First-principles data

Cu1 La1 O2 in P63/mmc, T = 600 K
functional: r²SCAN
cubic-to-harmonic force ratio in percent at classical thermal displacements: 28
100 × τ_4ph⁻¹/τ_total⁻¹ for heat-carrying modes: 25
percentage of κ_lat carried by phonon coherences: 4

Ag2 Al1 B1 O4 in I-4, holes
functional: HSE06+SOC
remark: The holes are so heavy that they may hop rather than move in bands, which the calculation assumes
peak relaxation-time-normalized power factor at 300 K: 28 ×10¹⁰ W/(m K² s)
peak relaxation-time-normalized power factor at 600 K: 30 ×10¹⁰ W/(m K² s)
peak relaxation-time-normalized power factor at 900 K: 30 ×10¹⁰ W/(m K² s)

Bi1 O4 Sc1 in Cmmm
functional: r2SCAN+SOC
remark: The undoped crystal's own electrons and holes change the coefficient by 10 μV/K or more up to 10¹⁹ per cm³ at 900 K, and the second set's often at heavier doping and lower temperature too. Those values, of which some even have their sign reversed, hang on the gap, and on giving electrons and holes the same relaxation time. r2SCAN usually makes a gap too narrow. HSE06 gives these bands a gap of 1.80 eV
intrinsic S at T = 600 K (DOS scattering model): -676 μV/K
intrinsic S at T = 900 K (DOS scattering model): -456 μV/K

RbCON4H in P-1
functional: r²SCAN
maximum phonon wavenumber: 2965 1/cm
highest long-wavelength LO phonon frequency ω_LO: 2960 1/cm
mean vibrational frequency: 750 1/cm
Debye temp. (from avg. phonon frequency): 1439 K
widest gap in the phonon density of states: 1115 1/cm
E_ZPE: 139.5 meV atom⁻¹

GaAl2Te3 in C2/m, at 600 K
functional: r2SCAN+rVV10
v_median of heat carriers along the axis of smallest κ: 0.67 km s⁻¹
median τ_ph (heat carriers, lowest-κ direction): 19 ps

Sn5O6 in P21/c, O 1s core level
functional: HSE
binding energy with respect to the top of the valence band: 528.47 eV

Li2 Mn1 O4 Si1 in Pnma
functional: r2SCAN+U
remark: without LO-TO splitting
highest Γ-point phonon frequency: 970 1/cm

ThRh2 in P63/mmc
functional: r²SCAN
electron–phonon coupling constant λ: 0.26
relative contribution of the three lowest phonon branches to λ: 34 %
superconducting T_c: 0.00 K
anisotropic superconducting transition temperature: 0.00 K
electronic heat capacity coefficient renormalised by electron-phonon coupling: 2.2 mJ/(K² mol of formula units)
total DOS at the Fermi level (both spins): 0.25 per eV per atom

Hf2ZrNi4Sb4 in I-42m
functional: r²SCAN
remark: signs depend on the cell's orientation
piezoelectric constant e14: 0.01 C m⁻²
piezoelectric constant e36: 0.04 C m⁻²

BiGaTeO6 in P312
functional: r²SCAN
electronic contribution to the dielectric constant: 4.66
vibrational part of the static dielectric constant: 19.5
refractive index n: 2.16
optical birefringence: 0.014
sub-gap reflectivity R: 0.135
electronic part of the polarisability (α_el): 15.2 Å³ per formula unit

S1 Se2 Te1 Zn4 in I-42m, mobile electrons
functional: r2SCAN+SOC
thermoelectric power at 900 K and a carrier density of 1e+18 cm⁻³: -389 μV/K
thermoelectric power at 900 K and a carrier density of 1e+19 cm⁻³: -202 μV/K
thermoelectric power at 900 K and a carrier density of 1e+20 cm⁻³: -71 μV/K

O2 Se1 in Cc
functional: r2SCAN and r2SCAN+rVV10
remark: signs depend on the cell's orientation
r11^el: -2.95 pm/V
r51^el: -0.72 pm/V
r23^el: 0.21 pm/V
r33^el: 0.42 pm/V
r53^el: -0.21 pm/V
r62^el: 0.24 pm/V